formula	space group	method	conduction-band effective mass [m_e]
tetragonal MgSnO2	P4mm	LDA (VWN)	0.51